## Ni2SrP4 (space group #70)
r2SCAN results
volume: 17 Å³ per atom